DFT results

The reaction O-MoCl4* + H2O → O-MoCl3(OH)* + HCl (co-reactant's ligand exchange; following O-H* + MoCl5 → O-MoCl4* + HCl; the grafted Mo is bonded to one O of the surface) on α-Al2O3(0001), hydroxylated, 15.3 bridging OH groups/nm² (1.37 nm² cell) was studied in ωB97M-V//r2SCAN+rVV10 (remark: not checked against measurements), where its energy of adsorption before reaction, with negative values for bound states equals -0.72 eV, its reaction energy from separated reactants to separated products equals 0.26 eV, its reaction energy from separated reactants to adsorbed products, before desorption equals -0.19 eV and its desorption energy E_des (gaseous product) equals 0.45 eV.

The reaction Y-O + H2O → Y-OH + H-O of one molecule with one Y-O bond in amorphous phase of Y2O3 (at one 2.49 Å bond picked as typical, with the attacked Y bonded to 5 O, and the leaving O to 4 Y at angles of 102°, 114° and 115° to the bond) was studied in rev-vdW-DF2 on r2SCAN+rVV10 geometries (remark: the same calculation in r2SCAN+rVV10 missed its lab check on reaction energies; a learned potential made the glass; other bonds change too; the search is unsure in glasses with a metal; the molecule falls apart with no barrier; the attacked bond doesn't fully break), where its reaction energy ΔE referenced to the isolated molecule and the bare glass, negative if favorable equals 0.73 eV.

gaseous W(CO)4(N2) (name: tetracarbonyl(dinitrogen)tungsten) was studied in ωB97M-V//ωB97X-D3(BJ), where its energy change on structural relaxation of the cation after vertical ionization equals -0.18 eV and its anion relaxation energy (E_relaxed − E_neutral geometry) equals -0.16 eV.

Within r2SCAN+rVV10//rev-vdW-DF2, MoHCp2 adsorbed on Mo/N-terminated β-Mo2N(001) (remark: the same calculation in rev-vdW-DF2 missed its lab check) is found to have a formation energy relative to Mo(s), CH4(g) and H2(g) of 9.70 eV.

Cr on W's site beside O on Se's site in free-standing monolayer 2H-WSe2 was studied in HSE06 (remark: such sites, shapes and spins missed their lab check), where its nearest-neighbor O–Cr distance in charge state -1 equals 1.99 Å, its q_Bader(O), charge state -1 equals -1.17 e, its net magnetic moment from spin at q = -2 equals 2 μB, its nearest-neighbor Cr–O distance in charge state -2 equals 1.99 Å, its q_Bader(Cr), charge state -2 equals 1.25 e and its nearest-neighbor O–Cr distance in charge state -2 equals 1.99 Å.

One NH3 molecule in organosilicate glass (SiCOH) with CH2 as a quarter of its bridges (modelled as Si32C16O48H32) was studied in r2SCAN+rVV10 (remark: not checked against measurements; the glass is a bond-switching model; in some cells a lower path may be missing, or the top is approximate, as no saddle converged, or what the saddle joins is unconfirmed), where its permeation energy barrier ΔE_perm (top of the easiest pathway through the glass, with the free gas as zero), median value for 5 cells equals 0.27 eV, its zero-point-corrected permeation barrier (maximum along the most favorable pathway through the glass, referenced to the isolated gas-phase species, median of 5 simulation cells) equals 0.36 eV, its median Ea for diffusion (highest transition state on the easiest route through the glass vs. the most stable site, n = 5 cells) equals 0.75 eV and its ZPE-corrected diffusion barrier (highest point on the lowest-barrier path through the glass, relative to the most stable site, median of 5 cells) equals 0.79 eV.

Within r2SCAN, cubic W (Im-3m) (under a constant hydrostatic pressure of 8 GPa, in tension along [111], other stresses relaxed, stress and strain counted from the hydrostatic state) is found to have an enthalpy per atom at 1% tensile strain relative to zero strain of 2.0 meV atom⁻¹, an enthalpy per atom at 2.5% tensile strain relative to zero strain of 12.2 meV atom⁻¹, an enthalpy per atom at 5% tensile strain relative to zero strain of 44.3 meV atom⁻¹, an enthalpy per atom at 7.5% tensile strain relative to zero strain of 92.7 meV atom⁻¹, an enthalpy per atom at 10% tensile strain relative to zero strain of 153.0 meV atom⁻¹ and an enthalpy per atom at 12.5% tensile strain relative to zero strain of 222.4 meV atom⁻¹.

Within rev-vdW-DF2, As substituting for one Si atom at a depth of 3.1 Å in Si-terminated PtSi(011) (axes b < a < c) (remark: this method missed its lab check on pure metals) is found to have a ΔE_sub (As from AsH3(g) − 3/2 H2(g), Si to Si(s)) of 0.45 eV and an energy of segregation from the corresponding site 5.1 Å deep to this site (negative if favorable) of 0.12 eV.

Within CCSD(T)//ωB97X-D3(BJ), the gas-phase silylation reaction SiH3N(CH3)2 + SiH4 → CH3N(CH3)SiH2SiH3 + H2 (remark: not checked against measurements) is found to have an enthalpy of reaction at 298 K of 18.3 kJ/mol.

the gas-phase dissociation SiMe2F(NHSiMe3)⁺ → SiMeF(NHSiMe3)⁺ + CH3 was studied in ωB97M-V//ωB97X-D3(BJ) (remark: not checked against measurements), where its dissociation energy (T = 0 K) equals 1.43 eV.

an unsupported (011) nanosheet comprising 12 cationic layers of orthorhombic Pca21-Hf0.5Zr0.5O2 (polar axis c, Hf and Zr in alternate planes, bare, faces named by its polarization as cut) was studied in r2SCAN on r2SCAN+rVV10 geometries (remark: not checked against measurements), where its ΔE_bulk of the parent phase relative to the m-phase (P21/c) equals 54.6 meV per cation.

Within r2SCAN+rVV10, the reaction PCl3 → PCl2* + Cl* on Si(100)-(2×1) with two H per dimer, one on each dimer atom (1.18 nm² cell) (remark: this method missed its lab check on barriers) is found to have an ETS − EIS, with the adsorbed state as initial state (IS) of 1.48 eV and a ΔE‡ relative to the separated reactants of 1.16 eV.

the gas-phase reaction YCl2(NHtBu) → YCl2 + NHtBu was studied in a collision-limit estimate on r2SCAN-D4//PBE0-D3(BJ) (remark: not checked against measurements), where its log10 of the upper limit to the high-pressure-limit rate constant (s⁻¹) at 200 °C equals -22.6, its log10 of the upper limit to the high-pressure-limit rate constant (s⁻¹) at 300 °C equals -15.2 and its log10 of the upper limit to the high-pressure-limit rate constant (s⁻¹) at 400 °C equals -10.0.

wurtzite GaN with Mg on 8.33% of the cation sites and Zr on 8.33% of the cation sites (stress-free, one quasi-random Ga40Mg4Zr4N48 cell, single domain) was studied in HSE06 (remark: the same calculation in r2SCAN+rVV10 missed its lab check), where its d33 piezoelectric coefficient equals 5.3 pm/V, its d31 piezoelectric coefficient equals -2.3 pm/V, its d15 piezoelectric coefficient equals -3.3 pm/V and its effective piezoelectric coefficient d33,f of a clamped film along c equals 3.84 pm/V.

the gas-phase silylation reaction AlH(CH3)2 + SiHCl3 → AlH(SiCl3)(CH3) + CH4 was studied in ωB97M-V//ωB97X-D3(BJ), where its Eckart transmission coefficient for the highest-energy transition state at 100 °C equals 4, its Eckart transmission coefficient for the highest-energy transition state at 200 °C equals 2.2, its Eckart transmission coefficient for the highest-energy transition state at 300 °C equals 1.7 and its Eckart transmission coefficient for the highest-energy transition state at 400 °C equals 1.4.

Within PBE0-D3(BJ), the gas-phase reaction Al(iBu)Cl2 → AlHCl2 + Me2C=CH2 (remark: the same calculation in ωB97M-V missed its lab check; the saddle lies below the separated products) is found to have a one-step activation enthalpy at 298 K of 111.4 kJ/mol and a one-step entropy change on activation at 298 K and 1 bar of -25 J/(mol K).

Within CCSD(T)//ωB97X-D3(BJ), the vapor-phase elimination of atomic C from C2F to give CF (parent molecule: fluoroethynyl radical) (remark: not checked against measurements) is found to have an energy required to break the bond at T = 0 K of 5.11 eV.

Within ωB97M(2)//PBE0-D3(BJ), the gas-phase reaction WF4 + NH3 → WF3(NH2) + HF (remark: not checked against measurements) is found to have a reaction enthalpy at 298 K of 39.2 kJ/mol.

Within r2SCAN, tetragonal intermetallic Ca2Au2Pb (P4/mbm) (r2SCAN structure) is found to have an average Fermi velocity of 8.96 ×10⁵ m/s.

The reaction PhSH → SPh* + H* (by S-H scission, with the H going to the surface's N; PhSH = benzenethiol) on clean (100) surface of TiN (1.16 nm² cell, gas at 10 Pa) was studied in transition-state theory on rev-vdW-DF2//r2SCAN+rVV10 (remark: this method missed its lab check on sticking probabilities), where its log10[k(250 °C)/s⁻¹] for the adsorbed precursor state reacting equals 11.4.

Within HSE06, a single oxygen vacancy co-decorated with H and F near the amorphous HfO2/amorphous InGaZn4O7 heterointerface (0.6 Å into the amorphous InGaZn4O7 from interface 1) (remark: one site in one model; one charge is only metastable; the glass itself may hold the carrier; this method missed its lab check) is found to have a defect level (+2/0) above EV of a-InGaZn4O7 of 3.16 eV.

An O atom (bonded to 1 In, 1 Ga and 1 Zn at 1.81 to 2.08 Å) in amorphous In-Ga-Zn oxide (In:Ga:Zn = 1:2:1) (defect-free, quenched sample 1) was studied in r2SCAN (remark: such values missed their lab check; a learned potential made the glass), where its C_Q(¹⁷O) equals 4.96 MHz and its η (EFG) equals 0.40.

The reaction Mo(NtBu)2(NMe2)2 → Mo(NtBu)(NMe2)2* + NtBu* (Mo(NtBu)2(NMe2)2 = bis(tert-butylimido)bis(dimethylamido)molybdenum) at a full inhibitor layer of trimethoxy(propyl)silane (bound by Si(nPr)(OMe)3 → SiC5H13O2* + CH2O* + ½ H2; 2.0 per nm²), less one molecule per cell, on clean Mo(110) surface (1.54 nm² cell) was studied in r2SCAN+rVV10 (remark: not checked against measurements; a structure isn't fully relaxed; the inhibitors move aside, over an unknown barrier; the top may be a constrained point on the way into the layer), where its ΔE‡ relative to the separated reactants equals 2.72 eV and its ETS(inhibited) − ETS(uninhibited), each at its best site equals 7.55 eV.

Within ωB97M-V//ωB97X-D3(BJ), the gas-phase dissociative electron attachment e⁻ + MoO2Cl(OH) → MoOCl(OH) + O⁻ (remark: not checked against measurements; unsure, as CCSD(T) disagrees) is found to have a thermochemical threshold at 0 K of 4.51 eV.

An O atom (bonded to 2 In and 2 Ga; 3.39 Å from the defect) at interstitial H (charge +1; as a hydroxyl; nearest metals In at 2.5 Å, In at 2.7 Å, In at 2.7 Å, Ga at 2.8 Å and Ga at 2.9 Å) in amorphous indium-gallium oxide (3:1 In:Ga) was studied in r2SCAN (remark: not checked against measurements; a learned potential made the glass; includes a lasting rearrangement of the glass; without the cell's charged background, about 0.2 eV higher per unit of positive charge; with the core hole its sign may differ), where its O 1s XPS binding energy shift (initial-state approximation) referenced to the mean of all O sites in the defect-free film equals 0.47 eV and its initial-state O 1s core-level binding energy shift relative to the same atom in the defect-free structure equals 0.05 eV.

the reaction cyclo[C(C)CCHC(CC)CHCH]* → CCHC(CC)CHCHCC* on Ru(0001) precovered with 9.8 O per nm² (1.02 nm² cell) was studied in rev-vdW-DF2, where its length of the breaking C-C bond at the TS equals 2.11 Å, its magnitude of the imaginary vibrational wavenumber at the saddle point, slab kept rigid equals 324 cm^-1, its q_ads(TS), net Bader charge equals -0.93 e and its zero-point energy correction to the forward activation energy equals -0.09 eV.

Within RPBE on rescaled r2SCAN geometries, cleavage through a sheet of Os on Cu sites in the (111) plane of Cu (Fm-3m) (4.52 Os per nm² or 1 per 4 primitive cells of the plane, neutral cell, cut between atomic planes 2.06 Å apart) (remark: not checked against measurements; may be of another magnetic state) is found to have a rigid ΔW_sep per Os atom (doped minus pure crystal) of 0.61 eV, a σ_max of the rigid traction–separation curve (estimated at the r²SCAN peak position) of 21.1 GPa and a relative shift of the maximum traction from the pure-crystal value, estimated at the opening of maximum traction in r2SCAN of 21.6 %.

antiparallel BL SnSe2 in the AbC AcB → AbC BaC sliding transition (sites lettered from the bottom, anions in capitals) was studied in rev-vdW-DF2 (remark: not checked against measurements; sensitive to the choice of valence shells), where its shear DW energy (FK model) equals 0.806 eV/nm, its tensile domain-wall energy per unit length in the FK model equals 1.305 eV/nm and its Frenkel–Kontorova width of a tensile-type domain wall equals 4.84 nm.

the fcc Rh(111) / C40 TaSi2(0001) junction (listed from the bottom up, matched at 3:1 surface cells, strained by up to 1.3%, close-packed rows parallel) was studied in PBEsol (remark: the same calculation in r2SCAN missed its lab check; an idealized interface), where its adhesion work of TaSi2 atop Rh equals 5.57 J/m².

Within HISS, a Si dangling bond (backed by three O) near the interface of SiO2 on Si(001) (model 2) (2.6 Å into the amorphous SiO2 from interface 1, Fermi level at the VBM of Si, against H2 molecules) (remark: one site in one model; not checked against measurements) is found to have a defect formation energy from the H-passivated site, charge state 0 of 2.06 eV and a defect formation energy from the H-passivated site, charge state -1 of 3.91 eV.

Within ωB97M-V//ωB97X-D3(BJ), gaseous CF2CFCF2 (name: pentafluoroallyl radical) is found to have an energy change on structural relaxation of the cation after vertical ionization of -0.42 eV and an anion relaxation energy (E_relaxed − E_neutral geometry) of -1.26 eV.

An O atom (neighbours Ga at 1.86 Å (which has 5 O), Ga at 1.96 Å (5 O), Zn at 2.00 Å (5 O); 2.21 Å from the defect) at an O vacancy holding one H (charge 0; as H on metal; the missing O was bonded to 2 Ga; nearest metals Ga at 1.8 Å, Ga at 2.5 Å, Zn at 2.7 Å, Ga at 2.8 Å and Zn at 3.0 Å) in In-Ga-Zn oxide (amorphous, 1:4:1 metal atomic ratio) was studied in HSE06 on r2SCAN geometries (remark: not checked against measurements; a learned potential made the glass; this form is never the stable one in HSE06), where its isotropic ¹⁷O hyperfine constant a_iso equals -72.0 MHz, its ¹⁷O hyperfine principal value (smallest in magnitude) equals -48.0 MHz, its principal value of A(¹⁷O) with the second-largest magnitude equals -50.0 MHz and its principal value of A(¹⁷O) with the largest magnitude equals -119 MHz.